Relaxed structures from a DFT study of the etch step *Al + *NH + HCl(g) + H2O(g) → *Al-Cl + *NH-H + H2O(g) (HCl splitting its H-Cl bond over Al and NH, with H2O as the proton's relay) on AlN(10-10), with one NH2 on each top Al and one H on each top N

They can include metastable forms, forms that only their symmetry keeps from distorting, and reference structures, such as a clean host or a free molecule. Many lattices were held, and may come from another functional. Learned potentials proposed many of the starting structures, and made any amorphous part.

A slab (48 Al, 1 Cl, 37 H and 60 N atoms), relaxed in r2SCAN+rVV10 with the first 72 atoms held:
146
Lattice="10.556 0 0 -4.6852 8.7729 0 0 0 27.5" pbc="T T F"
H 1.182 0.505 6
H 3.919 1.971 6
H 6.657 3.428 6
H -1.161 4.895 6
H 1.577 6.352 6
H 4.315 7.818 6
H 2.739 0.37 6.476
H 5.476 1.83 6.475
H 8.215 3.294 6.476
H 0.396 4.754 6.476
H 3.135 6.218 6.476
H 5.872 7.679 6.476
N 1.778 0.233 6.77
N 4.515 1.695 6.77
N 7.253 3.156 6.77
N -0.566 4.62 6.77
N 2.173 6.081 6.771
N 4.91 7.544 6.77
H 8.093 1.277 7.665
H 0.274 2.738 7.665
H 3.012 4.201 7.665
H 5.75 5.662 7.665
H -2.068 7.125 7.665
H 0.67 8.586 7.665
Al 1.391 0.721 8.49
Al 4.128 2.183 8.49
Al 6.866 3.645 8.49
Al -0.952 5.107 8.49
Al 1.786 6.569 8.49
Al 4.524 8.031 8.49
N 8.298 0.921 8.607
N 0.48 2.384 8.607
N 3.218 3.846 8.607
N 5.956 5.308 8.607
N -1.863 6.77 8.607
N 0.875 8.232 8.607
N 3.023 0.95 9.423
N 5.761 2.412 9.423
N -2.057 3.875 9.423
N 0.681 5.337 9.423
N 3.418 6.799 9.423
N -4.4 8.261 9.423
Al 6.633 0.752 9.457
Al 9.371 2.214 9.457
Al 1.553 3.676 9.457
Al 4.29 5.138 9.457
Al 7.028 6.6 9.457
Al -0.79 8.062 9.457
Al 0.003 0.001 11.213
N 6.924 0.212 11.232
Al 2.741 1.463 11.213
N -0.894 1.674 11.232
Al 5.479 2.925 11.213
N 1.843 3.136 11.232
Al -2.339 4.387 11.213
N 4.581 4.598 11.232
Al 0.398 5.849 11.213
N -3.237 6.06 11.232
Al 3.136 7.311 11.213
N -0.499 7.522 11.232
Al 5.278 0.001 12.131
N 1.648 0.213 12.116
Al 8.016 1.463 12.131
N 4.386 1.676 12.116
Al 0.198 2.925 12.131
N 7.124 3.138 12.116
Al 2.936 4.387 12.131
N -0.694 4.6 12.116
Al 5.673 5.849 12.131
N 2.043 6.062 12.116
Al -2.145 7.311 12.131
N 4.781 7.524 12.116
Al 1.375 0.723 13.905
N 8.286 0.937 13.911
Al 4.12 2.187 13.898
N 0.476 2.403 13.915
Al 6.83 3.666 13.899
N 3.232 3.867 13.908
Al -0.979 5.131 13.896
N 5.963 5.348 13.941
Al 1.768 6.597 13.892
N -1.869 6.799 13.942
Al 4.496 8.033 13.892
N 0.854 8.254 13.942
Al 6.641 0.733 14.832
N 3.033 0.929 14.792
Al 9.362 2.214 14.783
N 5.756 2.412 14.806
Al 1.577 3.674 14.781
N 8.473 3.884 14.778
Al 4.31 5.123 14.831
N 0.682 5.34 14.752
N 3.407 6.794 14.798
N 6.141 8.239 14.785
Al -3.488 6.578 14.89
Al -0.78 8.013 14.896
Al 10.403 0.063 16.491
Al 2.774 1.576 16.514
Al 0.446 5.838 16.527
N 6.908 0.216 16.616
N 9.597 1.714 16.562
Al 5.462 2.95 16.585
N 1.882 3.186 16.554
Al 8.206 4.369 16.564
N 4.608 4.619 16.618
Al 3.104 7.333 16.577
N -3.164 6.077 16.745
N -0.517 7.451 16.74
H -2.723 8.276 16.967
N 1.518 0.385 17.222
N -0.636 4.534 17.29
N 4.399 1.639 17.417
Al 0.245 2.887 17.445
N 7.115 3.126 17.443
N 2.069 6.024 17.416
N 4.776 7.522 17.4
Al 8.002 1.457 17.555
Al 2.97 4.38 17.555
Al 5.69 5.864 17.58
Al 0.604 8.741 17.608
Al -1.808 6.723 18.03
H 1.501 0.412 18.246
H 4.146 2.01 18.35
H -0.645 4.777 18.305
H 1.817 6.435 18.334
H 4.584 7.902 18.341
H 6.888 3.49 18.379
N 8.457 0.977 19.249
N 0.54 2.481 19.188
N 3.344 3.781 19.228
N 1.158 8.186 19.242
N 5.88 5.422 19.339
H 9.404 1.233 19.527
H 1.47 2.268 19.525
H -1.98 4.608 19.545
N -1.631 5.556 19.469
H 2.118 8.327 19.531
H 4.267 3.969 19.606
Cl -1.935 8.347 19.664
H 6.749 5.697 19.785
H 0.039 2.942 19.936
H 7.841 1.134 20.036
H 2.669 3.841 19.978
H 5.127 5.683 19.966
H 0.557 8.14 20.052
H -1.634 5.973 20.39

A slab (48 Al, 1 Cl, 37 H and 60 N atoms), relaxed in r2SCAN+rVV10 with the first 72 atoms held:
146
Lattice="10.556 0 0 -4.6852 8.7729 0 0 0 27.5" pbc="T T F"
H 1.182 0.505 6
H 3.919 1.971 6
H 6.657 3.428 6
H -1.161 4.895 6
H 1.577 6.352 6
H 4.315 7.818 6
H 2.739 0.37 6.476
H 5.476 1.83 6.475
H 8.215 3.294 6.476
H 0.396 4.754 6.476
H 3.135 6.218 6.476
H 5.872 7.679 6.476
N 1.778 0.233 6.77
N 4.515 1.695 6.77
N 7.253 3.156 6.77
N -0.566 4.62 6.77
N 2.173 6.081 6.771
N 4.91 7.544 6.77
H 8.093 1.277 7.665
H 0.274 2.738 7.665
H 3.012 4.201 7.665
H 5.75 5.662 7.665
H -2.068 7.125 7.665
H 0.67 8.586 7.665
Al 1.391 0.721 8.49
Al 4.128 2.183 8.49
Al 6.866 3.645 8.49
Al -0.952 5.107 8.49
Al 1.786 6.569 8.49
Al 4.524 8.031 8.49
N 8.298 0.921 8.607
N 0.48 2.384 8.607
N 3.218 3.846 8.607
N 5.956 5.308 8.607
N -1.863 6.77 8.607
N 0.875 8.232 8.607
N 3.023 0.95 9.423
N 5.761 2.412 9.423
N -2.057 3.875 9.423
N 0.681 5.337 9.423
N 3.418 6.799 9.423
N -4.4 8.261 9.423
Al 6.633 0.752 9.457
Al 9.371 2.214 9.457
Al 1.553 3.676 9.457
Al 4.29 5.138 9.457
Al 7.028 6.6 9.457
Al -0.79 8.062 9.457
Al 0.003 0.001 11.213
N 6.924 0.212 11.232
Al 2.741 1.463 11.213
N -0.894 1.674 11.232
Al 5.479 2.925 11.213
N 1.843 3.136 11.232
Al -2.339 4.387 11.213
N 4.581 4.598 11.232
Al 0.398 5.849 11.213
N -3.237 6.06 11.232
Al 3.136 7.311 11.213
N -0.499 7.522 11.232
Al 5.278 0.001 12.131
N 1.648 0.213 12.116
Al 8.016 1.463 12.131
N 4.386 1.676 12.116
Al 0.198 2.925 12.131
N 7.124 3.138 12.116
Al 2.936 4.387 12.131
N -0.694 4.6 12.116
Al 5.673 5.849 12.131
N 2.043 6.062 12.116
Al -2.145 7.311 12.131
N 4.781 7.524 12.116
Al 1.375 0.724 13.907
N 8.286 0.934 13.91
Al 4.114 2.182 13.905
N 0.478 2.402 13.912
Al 6.827 3.665 13.896
N 3.234 3.864 13.905
Al -0.98 5.13 13.893
N 5.964 5.35 13.94
Al 1.769 6.601 13.887
N -1.869 6.799 13.942
Al 4.502 8.034 13.896
N 0.849 8.257 13.943
N 0.686 5.338 14.739
Al 6.641 0.732 14.83
N 3.022 0.93 14.815
Al 9.365 2.206 14.781
N 5.753 2.409 14.807
Al 1.582 3.671 14.775
N 8.472 3.875 14.767
Al 4.312 5.121 14.826
N 3.409 6.793 14.793
N 6.149 8.244 14.796
Al -3.486 6.584 14.892
Al -0.79 8.018 14.902
Al 10.451 0.044 16.516
N 1.878 3.188 16.549
Al 8.185 4.364 16.542
Al 0.454 5.855 16.503
N 6.912 0.219 16.614
Al 2.746 1.545 16.551
N 9.614 1.708 16.56
Al 5.456 2.939 16.588
N 4.606 4.61 16.612
Al 3.109 7.336 16.568
N -3.181 6.067 16.728
N -0.511 7.459 16.731
N -0.658 4.573 17.253
N 1.438 0.52 17.423
N 4.391 1.636 17.435
Al 0.222 2.938 17.412
N 7.117 3.115 17.439
N 2.069 6.028 17.4
N 4.776 7.514 17.397
Al 8.017 1.452 17.544
Al 2.966 4.386 17.539
Al 5.685 5.855 17.576
Al 0.608 8.736 17.612
Al -1.8 6.675 17.968
H -2.792 8.558 17.952
H 1.102 1.057 18.262
H -0.658 4.783 18.28
H 1.82 6.446 18.318
H 4.585 7.883 18.341
H 4.149 1.975 18.379
H 6.895 3.484 18.374
N 8.48 0.986 19.245
N 0.546 2.57 19.17
N 3.297 3.837 19.246
N 1.204 8.184 19.234
N 5.873 5.41 19.334
N -1.665 5.51 19.429
H 9.436 1.169 19.535
H 1.499 2.657 19.51
H -1.995 4.554 19.498
H 2.167 8.339 19.507
H 4.256 3.943 19.567
Cl -1.847 8.273 19.674
H 6.75 5.671 19.771
H -0.083 2.841 19.914
H 7.873 1.147 20.038
H 2.697 4.137 20.005
H 5.127 5.68 19.966
H 0.618 8.106 20.05
H -1.669 5.92 20.352

A slab (48 Al, 1 Cl, 37 H and 60 N atoms), relaxed in r2SCAN+rVV10 with the first 72 atoms held:
146
Lattice="10.556 0 0 -4.6852 8.7729 0 0 0 27.5" pbc="T T F"
H 1.182 0.505 6
H 3.92 1.971 6
H 6.657 3.428 6
H -1.161 4.895 6
H 1.577 6.352 6
H 4.315 7.818 6
H 2.739 0.37 6.476
H 5.476 1.83 6.475
H 8.215 3.294 6.476
H 0.396 4.754 6.476
H 3.135 6.218 6.476
H 5.872 7.679 6.476
N 1.778 0.233 6.77
N 4.515 1.695 6.77
N 7.253 3.156 6.77
N -0.566 4.62 6.77
N 2.173 6.081 6.771
N 4.91 7.544 6.77
H 8.093 1.277 7.665
H 0.274 2.738 7.665
H 3.012 4.201 7.665
H 5.75 5.662 7.665
H -2.068 7.125 7.665
H 0.67 8.586 7.665
Al 1.391 0.721 8.49
Al 4.128 2.183 8.49
Al 6.866 3.645 8.49
Al -0.952 5.107 8.49
Al 1.786 6.569 8.49
Al 4.524 8.031 8.49
N 8.298 0.921 8.608
N 0.48 2.384 8.607
N 3.218 3.846 8.607
N 5.956 5.308 8.607
N -1.863 6.77 8.607
N 0.875 8.232 8.607
N 3.023 0.95 9.423
N 5.761 2.412 9.423
N -2.057 3.875 9.423
N 0.681 5.337 9.423
N 3.418 6.799 9.423
N -4.4 8.261 9.423
Al 6.633 0.752 9.457
Al 9.371 2.214 9.457
Al 1.553 3.676 9.457
Al 4.29 5.138 9.457
Al 7.028 6.6 9.457
Al -0.79 8.062 9.457
Al 0.003 0.001 11.213
N 6.924 0.212 11.232
Al 2.741 1.463 11.213
N -0.894 1.674 11.232
Al 5.479 2.925 11.213
N 1.844 3.136 11.232
Al -2.339 4.387 11.213
N 4.581 4.598 11.232
Al 0.398 5.849 11.213
N -3.237 6.06 11.232
Al 3.136 7.311 11.213
N -0.499 7.522 11.232
Al 5.278 0.001 12.131
N 1.648 0.214 12.116
Al 8.016 1.463 12.131
N 4.386 1.676 12.116
Al 0.198 2.925 12.131
N 7.124 3.138 12.116
Al 2.936 4.387 12.131
N -0.694 4.6 12.116
Al 5.673 5.849 12.131
N 2.043 6.062 12.116
Al -2.145 7.311 12.131
N 4.781 7.524 12.116
Al 1.374 0.724 13.905
N 8.285 0.935 13.911
Al 4.121 2.191 13.896
N 0.478 2.406 13.917
Al 6.828 3.664 13.895
N 3.231 3.871 13.911
Al -0.978 5.13 13.897
N 5.964 5.346 13.941
Al 1.766 6.594 13.898
N -1.867 6.799 13.94
Al 4.495 8.031 13.892
N 0.855 8.254 13.942
Al 6.641 0.731 14.833
N 3.036 0.932 14.784
Al 9.363 2.21 14.785
N 5.756 2.412 14.809
Al 1.575 3.681 14.787
N 8.47 3.877 14.764
Al 4.314 5.126 14.835
N 0.675 5.346 14.772
N 3.407 6.794 14.804
N 6.141 8.233 14.781
Al -3.484 6.576 14.884
Al -0.779 8.016 14.891
Al 10.404 0.048 16.489
Al 2.782 1.59 16.501
Al 8.21 4.367 16.545
N 6.908 0.207 16.619
N 9.601 1.696 16.561
Al 5.461 2.957 16.59
N 1.887 3.194 16.558
N 4.618 4.632 16.624
Al 0.421 5.832 16.56
Al 3.109 7.325 16.585
N -3.144 6.08 16.739
N -0.529 7.469 16.741
H -2.707 8.295 16.893
N 1.528 0.391 17.185
N -0.653 4.501 17.28
N 4.398 1.644 17.416
Al 0.249 2.88 17.448
N 7.122 3.122 17.433
N 2.061 6.03 17.429
N 4.783 7.51 17.421
Al 8.006 1.448 17.546
Al 2.974 4.385 17.565
Al 5.72 5.867 17.585
Al 0.601 8.751 17.596
Al -1.826 6.793 18.037
H 1.542 0.379 18.214
H 4.154 2.056 18.339
H -0.89 4.646 18.297
H 4.581 7.921 18.35
H 6.948 3.444 18.39
H 1.825 6.419 18.356
N 8.42 0.927 19.243
N 0.492 2.569 19.211
N 3.393 3.791 19.222
N 6.015 5.492 19.336
N 1.026 8.184 19.271
H 9.323 1.294 19.546
N -1.343 5.662 19.468
H 1.97 8.302 19.618
H 1.186 1.991 19.663
H 4.231 4.157 19.664
H 6.898 5.167 19.705
H -0.358 5.81 19.696
Cl -2.216 8.378 19.744
H -0.007 3.102 19.911
H 2.676 3.61 19.91
H 7.765 1.074 20.002
H 0.374 8.272 20.04
H 5.546 6.005 20.072
H -1.824 5.954 20.314
